DFT results

Mg$_{2}$Hg$_{8}$SeS$_{9}$ (P$\bar{4}$); an optimally tuned hybrid (PBE-based); tuned share of exact exchange at short range 26.7 %; spread of the Wannier function that it's tuned on 2.27 Å²
GeSi$_{3}$O$_{8}$ (P3$_{2}$21); an optimally tuned hybrid (PBE-based); tuned share of exact exchange at short range 35.7 %; spread of the Wannier function that it's tuned on 1.36 Å²
Ti$_{3}$GeO$_{8}$ (P4$_{1}$22); an optimally tuned hybrid (PBE-based); tuned share of exact exchange at short range 24.9 %; spread of the Wannier function that it's tuned on 0.95 Å²
pucherite (bismuth orthovanadate); an optimally tuned hybrid (PBE-based); tuned share of exact exchange at short range 18.5 %; spread of the Wannier function that it's tuned on 1.10 Å²
Rb$_{2}$Si$_{4}$O$_{9}$ (P6$_{3}$/m); an optimally tuned hybrid (PBE-based); tuned share of exact exchange at short range 35.8 %; spread of the Wannier function that it's tuned on 0.83 Å²
B6AsP5 (P31m); an optimally tuned hybrid (PBE-based); tuned share of exact exchange at short range 23.6 %; spread of the Wannier function that it's tuned on 2.92 Å²
Cd$_{2}$ZnBeS$_{4}$ (I$\bar{4}$); an optimally tuned hybrid (PBE-based); tuned share of exact exchange at short range 30.9 %; spread of the Wannier function that it's tuned on 2.77 Å²
Cs$_{3}$KAu$_{2}$Br$_{2}$ (P4/mmm); an optimally tuned hybrid (PBE-based); tuned share of exact exchange at short range 39.2 %; spread of the Wannier function that it's tuned on 4.30 Å²
Pb$_{2}$Ti$_{3}$O$_{8}$ (C2/m); an optimally tuned hybrid (PBE-based); tuned share of exact exchange at short range 19.1 %; spread of the Wannier function that it's tuned on 1.49 Å²
ScHBr$_{2}$ (P6$_{3}$/mmc); an optimally tuned hybrid (PBE-based); tuned share of exact exchange at short range 41.1 %; spread of the Wannier function that it's tuned on 1.91 Å²
MgIn2S4 (Fd-3m); an optimally tuned hybrid (PBE-based); tuned share of exact exchange at short range 26.4 %; spread of the Wannier function that it's tuned on 2.46 Å²
CoSbS (cobalt sulfoantimonide) (Pbca); an optimally tuned hybrid (PBE-based); tuned share of exact exchange at short range 8.4 %; spread of the Wannier function that it's tuned on 4.67 Å²
GaAlTe$_{2}$ (Cm); an optimally tuned hybrid (PBE-based); tuned share of exact exchange at short range 28.8 %; spread of the Wannier function that it's tuned on 3.49 Å²
Ba$_{7}$Sr$_{6}$Hg(O$_{2}$)$_{14}$ (P$\bar{1}$); an optimally tuned hybrid (PBE-based); tuned share of exact exchange at short range 36.4 %; spread of the Wannier function that it's tuned on 1.97 Å²
Ca$_{2}$GaSbO$_{6}$ (P2$_{1}$/c); an optimally tuned hybrid (PBE-based); tuned share of exact exchange at short range 26.9 %; spread of the Wannier function that it's tuned on 0.98 Å²
GaV$_{3}$O$_{9}$ (C2/c); an optimally tuned hybrid (PBE-based); tuned share of exact exchange at short range 20.8 %; spread of the Wannier function that it's tuned on 1.05 Å²